Calculated properties

## hafnium zirconate in No. 7, Sr replacing Hf paired with Ti replacing Hf, ordered alloy, lowest-energy configuration for each charge state
hybrid DFT (HSE06) results
remark: the pair may not be bound; not checked against measurements
relaxation volume (charge -4, Fermi level at the valence band top): 20.2 Å³
relaxation volume (charge -4, Fermi level at the conduction band bottom): 13.2 Å³

## 4H-SiC in P63mc, Cl on C's site next to Ti on Si's site, in its lowest form at each charge
DD-r2SCAN results
remark: the spin is unsure; not checked against measurements
relaxation volume (charge +1, Fermi level at the valence band top): 16.7 Å³
relaxation volume (charge +1, Fermi level at the conduction band bottom): 17.2 Å³
slope of the formation energy with tensile biaxial strain in the (001) plane (charge +1, Fermi level at the valence band top): -612 meV/%
slope of the formation energy with tensile strain under uniaxial stress along [100] (charge +1, Fermi level at the valence band top, minimum over orientations): -255 meV/%
slope of the formation energy with tensile strain under uniaxial stress along [100] (charge +1, Fermi level at the valence band top, maximum over orientations): -222 meV/%

## HfO2 in Pca21, Al on Hf's site next to Si on Hf's site, in its lowest form at each charge
DD-r2SCAN results
remark: not checked against measurements
relaxation volume (charge -1, Fermi level at the valence band top): 1.0 Å³
relaxation volume (charge -1, Fermi level at the conduction band bottom): -0.9 Å³
slope of the formation energy with tensile biaxial strain in the (001) plane (charge -1, Fermi level at the valence band top): -93 meV/%
slope of the formation energy with tensile strain under uniaxial stress along [100] (charge -1, Fermi level at the valence band top): -87 meV/%